First-principles data

r²SCAN gives tetragonal Al7RhLa2 (P-4m2) an Al 3p electron count per atom (filled states) of 2.1 and a centroid of the occupied Al 3p PDOS (EF = 0) of -3.13 eV. r2SCAN+rVV10 predicts that tetragonal Bi5Al4Ba5 (P4nc) has a Ba 5p electron count per atom (filled states) of 6.0, a centroid of the occupied Ba 5p PDOS (EF = 0) of -13.59 eV, an Al 3p electron count per atom (filled states) of 2.3, a Bi 6s electron count per atom (filled states) of 1.7, a centroid of the occupied Bi 6s PDOS (EF = 0) of -10.27 eV and a Bi 6p electron count per atom (filled states) of 4.2. r²SCAN gives orthorhombic RhPtLiO4 (Imma) a Pt 5d electron count per atom (filled states) of 7.7, a centroid of the occupied Pt 5d PDOS (E_VBM = 0) of -4.26 eV, a Rh 4d electron count per atom (filled states) of 7.3, a centroid of the occupied Rh 4d PDOS (E_VBM = 0) of -2.14 eV, an O 2p electron count per atom (filled states) of 4.9 and a centroid of the occupied O 2p PDOS (E_VBM = 0) of -4.60 eV. r2SCAN+rVV10 gives monoclinic Sn3Tl2I8 (C2/m) a Tl 6s electron count per atom (filled states) of 2.0, a centroid of the occupied Tl 6s PDOS (E_VBM = 0) of -4.51 eV, a Tl 6p electron count per atom (filled states) of 0.9, a Sn 5s electron count per atom (filled states) of 2.0, a centroid of the occupied Sn 5s PDOS (E_VBM = 0) of -5.46 eV and a Sn 5p electron count per atom (filled states) of 1.7. r2SCAN+rVV10 gives orthorhombic BiSbO3 (Pnnm) a Bi 6s electron count per atom (filled states) of 1.6, a centroid of the occupied Bi 6s PDOS (E_VBM = 0) of -8.26 eV, a Bi 6p electron count per atom (filled states) of 1.5, a centroid of the occupied Bi 6p PDOS (E_VBM = 0) of -3.36 eV, a Sb 5s electron count per atom (filled states) of 1.5 and a centroid of the occupied Sb 5s PDOS (E_VBM = 0) of -5.77 eV. r2SCAN+rVV10 predicts that orthorhombic CrNiCs2S4 (Fddd) has a Cs 5p electron count per atom (filled states) of 6.0, a centroid of the occupied Cs 5p PDOS (E_VBM = 0) of -8.71 eV, a Ni 3d electron count per atom (filled states) of 8.7, a centroid of the occupied Ni 3d PDOS (E_VBM = 0) of -1.91 eV, a Cr 3d electron count per atom (filled states) of 5.1 and a centroid of the occupied Cr 3d PDOS (E_VBM = 0) of -3.23 eV. r²SCAN predicts that rhombohedral Zn9La2Ca (R-3m) has a La 5d electron count per atom (filled states) of 3.1, a centroid of the occupied La 5d PDOS (EF = 0) of -1.85 eV, a La 4f electron count per atom (filled states) of 0.2, a centroid of the occupied La 4f PDOS (EF = 0) of -1.14 eV, a Zn 3d electron count per atom (filled states) of 10 and a centroid of the occupied Zn 3d PDOS (EF = 0) of -7.39 eV. r2SCAN+rVV10 predicts that monoclinic C8H18N4O3 (C2/c) has a C 2p electron count per atom (filled states) of 2.7, a centroid of the occupied C 2p PDOS (E_VBM = 0) of -5.79 eV, a H 1s electron count per atom (filled states) of 0.7, a centroid of the occupied H 1s PDOS (E_VBM = 0) of -5.78 eV, an O 2p electron count per atom (filled states) of 4.6 and a centroid of the occupied O 2p PDOS (E_VBM = 0) of -3.93 eV. r2SCAN+U predicts that orthorhombic Mn3GeO4 (Pmn2_1) has a Mn 3d electron count per atom (filled states) of 5.2, a centroid of the occupied Mn 3d PDOS (E_VBM = 0) of -3.03 eV, a Ge 4s electron count per atom (filled states) of 1.5, a centroid of the occupied Ge 4s PDOS (E_VBM = 0) of -5.48 eV, a Ge 4p electron count per atom (filled states) of 1.4 and a centroid of the occupied Ge 4p PDOS (E_VBM = 0) of -4.06 eV. r²SCAN predicts that triclinic FeCeSi2 (P-1) has a Ce 5d electron count per atom (filled states) of 2.6, a centroid of the occupied Ce 5d PDOS (EF = 0) of -2.81 eV, a Ce 4f electron count per atom (filled states) of 1.0, a centroid of the occupied Ce 4f PDOS (EF = 0) of -0.63 eV, a Fe 3d electron count per atom (filled states) of 7.0 and a centroid of the occupied Fe 3d PDOS (EF = 0) of -2.02 eV. r²SCAN gives hexagonal ZnHf5Sb3 (P6_3/mcm) a Sb 5p electron count per atom (filled states) of 3.5 and a centroid of the occupied Sb 5p PDOS (EF = 0) of -4.18 eV. r²SCAN predicts that orthorhombic PtPdLa2Si4 (Amm2) has a Pt 5d electron count per atom (filled states) of 8.9, a centroid of the occupied Pt 5d PDOS (EF = 0) of -4.50 eV, a Si 3p electron count per atom (filled states) of 2.8 and a centroid of the occupied Si 3p PDOS (EF = 0) of -3.39 eV. r2SCAN+rVV10 gives trigonal CdBiTlCl6 (P-31c) a Cd 4d electron count per atom (filled states) of 10, a centroid of the occupied Cd 4d PDOS (E_VBM = 0) of -7.15 eV, a Cl 3p electron count per atom (filled states) of 5.5 and a centroid of the occupied Cl 3p PDOS (E_VBM = 0) of -2.06 eV. r²SCAN predicts that IrZn2 (Cmcm) has an Ir 5d electron count per atom (filled states) of 8.6, a centroid of the occupied Ir 5d PDOS (EF = 0) of -2.41 eV, a Zn 3d electron count per atom (filled states) of 10 and a centroid of the occupied Zn 3d PDOS (EF = 0) of -7.25 eV. r²SCAN predicts that Rb2IrAgH6 (P-3m1) has a Rb 4p electron count per atom (filled states) of 6.0, a centroid of the occupied Rb 4p PDOS (E_VBM = 0) of -10.32 eV, an Ir 5d electron count per atom (filled states) of 8.1, a centroid of the occupied Ir 5d PDOS (E_VBM = 0) of -1.47 eV, an Ag 4d electron count per atom (filled states) of 9.9 and a centroid of the occupied Ag 4d PDOS (E_VBM = 0) of -2.47 eV. r²SCAN predicts that monoclinic RhCo2Te6 (C2/m) has a Te 5p electron count per atom (filled states) of 4.1 and a centroid of the occupied Te 5p PDOS (EF = 0) of -3.86 eV. r²SCAN gives orthorhombic IrNi3Sc4 (Pmmm) a Sc 3d electron count per atom (filled states) of 1.9, a centroid of the occupied Sc 3d PDOS (EF = 0) of -2.40 eV, a Ni 3d electron count per atom (filled states) of 8.9, a centroid of the occupied Ni 3d PDOS (EF = 0) of -2.05 eV, an Ir 5d electron count per atom (filled states) of 8.1 and a centroid of the occupied Ir 5d PDOS (EF = 0) of -3.16 eV. r2SCAN+rVV10 predicts that orthorhombic FrHgCmSe3 (Cmcm) has a Hg 5d electron count per atom (filled states) of 9.9, a centroid of the occupied Hg 5d PDOS (E_VBM = 0) of -6.63 eV, an occupation number n_6d per Cm atom of 1.9, an occupation number n_5f per Cm atom of 7.2, an occupied Cm 5f band center relative to the VBM of -2.59 eV and a Se 4p electron count per atom (filled states) of 4.8. r²SCAN predicts that cubic GdRa2SbO6 (Fm-3m) has a Gd 5d electron count per atom (filled states) of 1.4, a centroid of the occupied Gd 5d PDOS (E_VBM = 0) of -2.47 eV, a Gd 4f electron count per atom (filled states) of 7.1, a centroid of the occupied Gd 4f PDOS (E_VBM = 0) of -2.00 eV, a Sb 5s electron count per atom (filled states) of 0.7 and a centroid of the occupied Sb 5s PDOS (E_VBM = 0) of -7.14 eV. r2SCAN+rVV10 predicts that TlPbBiS3 (P21/m) has a Tl 6s electron count per atom (filled states) of 1.9, a centroid of the occupied Tl 6s PDOS (E_VBM = 0) of -4.61 eV, a Tl 6p electron count per atom (filled states) of 1.0, a Pb 6s electron count per atom (filled states) of 1.9, a centroid of the occupied Pb 6s PDOS (E_VBM = 0) of -7.22 eV and a Pb 6p electron count per atom (filled states) of 1.6. r²SCAN predicts that tetragonal SnZrLa (I4/mmm) has a La 5d electron count per atom (filled states) of 2.1, a centroid of the occupied La 5d PDOS (EF = 0) of -1.46 eV, a La 4f electron count per atom (filled states) of 0.1, a centroid of the occupied La 4f PDOS (EF = 0) of -1.16 eV, a Zr 4d electron count per atom (filled states) of 2.9 and a centroid of the occupied Zr 4d PDOS (EF = 0) of -1.46 eV. r2SCAN+rVV10 gives C6H24Br2N4O2 (P21/c) a C 2p electron count per atom (filled states) of 2.9, a centroid of the occupied C 2p PDOS (E_VBM = 0) of -5.14 eV, a H 1s electron count per atom (filled states) of 0.6, a centroid of the occupied H 1s PDOS (E_VBM = 0) of -5.86 eV, an O 2p electron count per atom (filled states) of 5.0 and a centroid of the occupied O 2p PDOS (E_VBM = 0) of -3.83 eV. r²SCAN gives orthorhombic Sb3O7F (Cmmm) a Sb 5s electron count per atom (filled states) of 0.6, a centroid of the occupied Sb 5s PDOS (E_VBM = 0) of -9.12 eV, a Sb 5p electron count per atom (filled states) of 1.0, a centroid of the occupied Sb 5p PDOS (E_VBM = 0) of -5.49 eV, an O 2p electron count per atom (filled states) of 5.1 and a centroid of the occupied O 2p PDOS (E_VBM = 0) of -2.82 eV. r²SCAN predicts that Sr2LaSi4 (Immm) has a La 5d electron count per atom (filled states) of 2.3, a centroid of the occupied La 5d PDOS (EF = 0) of -2.26 eV, a La 4f electron count per atom (filled states) of 0.2, a centroid of the occupied La 4f PDOS (EF = 0) of -1.37 eV, a Si 3p electron count per atom (filled states) of 3.2 and a centroid of the occupied Si 3p PDOS (EF = 0) of -3.29 eV. r2SCAN+rVV10 gives C17H19ClN2O (P-1) a C 2p electron count per atom (filled states) of 2.8, a centroid of the occupied C 2p PDOS (E_VBM = 0) of -4.82 eV, a H 1s electron count per atom (filled states) of 0.6, a centroid of the occupied H 1s PDOS (E_VBM = 0) of -5.12 eV, an O 2p electron count per atom (filled states) of 4.6 and a centroid of the occupied O 2p PDOS (E_VBM = 0) of -4.93 eV. r2SCAN+rVV10 predicts that Sr2YbS3 (P-3m1) has an Yb 5d electron count per atom (filled states) of 1.6, an Yb 4f electron count per atom (filled states) of 13.8, a centroid of the occupied Yb 4f PDOS (EF = 0) of -0.14 eV, a S 3p electron count per atom (filled states) of 5.1 and a centroid of the occupied S 3p PDOS (EF = 0) of -4.07 eV. r2SCAN+rVV10 gives CdZnTe2 (P3m1) a Cd 4d electron count per atom (filled states) of 10, a centroid of the occupied Cd 4d PDOS (E_VBM = 0) of -8.46 eV, a Zn 3d electron count per atom (filled states) of 10, a centroid of the occupied Zn 3d PDOS (E_VBM = 0) of -6.98 eV, a Te 5s electron count per atom (filled states) of 1.9 and a centroid of the occupied Te 5s PDOS (E_VBM = 0) of -11.09 eV. r2SCAN+rVV10 gives tetragonal CuRbPS4 (I4/mcm) a Rb 4p electron count per atom (filled states) of 6.0, a centroid of the occupied Rb 4p PDOS (E_VBM = 0) of -10.63 eV, a Cu 3d electron count per atom (filled states) of 9.5, a centroid of the occupied Cu 3d PDOS (E_VBM = 0) of -2.84 eV, a P 3p electron count per atom (filled states) of 2.8 and a S 3p electron count per atom (filled states) of 4.7. r²SCAN predicts that Ca2YZn3 (P4/mmm) has an Y 4d electron count per atom (filled states) of 2.7, a centroid of the occupied Y 4d PDOS (EF = 0) of -1.68 eV, a Zn 3d electron count per atom (filled states) of 10 and a centroid of the occupied Zn 3d PDOS (EF = 0) of -7.18 eV. r²SCAN predicts that orthorhombic In2PdCa (Cmcm) has a Pd 4d electron count per atom (filled states) of 9.4, a centroid of the occupied Pd 4d PDOS (EF = 0) of -3.25 eV, an In 5s electron count per atom (filled states) of 1.2, a centroid of the occupied In 5s PDOS (EF = 0) of -5.74 eV, an In 5p electron count per atom (filled states) of 2.4 and a centroid of the occupied In 5p PDOS (EF = 0) of -2.64 eV. r²SCAN predicts that ScTiAs (P4/nmm) has an As 4p electron count per atom (filled states) of 4.0 and a centroid of the occupied As 4p PDOS (EF = 0) of -3.92 eV. r²SCAN gives orthorhombic Mn5Cr3Ti4 (Amm2) a Ti 3d electron count per atom (filled states) of 2.9, a centroid of the occupied Ti 3d PDOS (EF = 0) of -1.45 eV, a Cr 3d electron count per atom (filled states) of 5.2, a centroid of the occupied Cr 3d PDOS (EF = 0) of -2.10 eV, a Mn 3d electron count per atom (filled states) of 5.8 and a centroid of the occupied Mn 3d PDOS (EF = 0) of -2.37 eV.